{"compound": "a shorted capacitor of tetragonal (P4mm) BaTiO3 (001) between Pt(001) electrodes", "system": "21 cation planes thick, ending in BaO, fcc Pt strained to fit the film, abrupt single-domain model, at the interface that the polarization points toward", "method": "r2SCAN+rVV10", "remark": "not checked against measurements", "number of contacts per unit area between film Ba and electrode Pt atoms [per nm²]": 31.8, "shortest Ba(film)–Pt(electrode) distance [Å]": 3.14, "average Ba(film)–Pt(electrode) bond length [Å]": 3.97}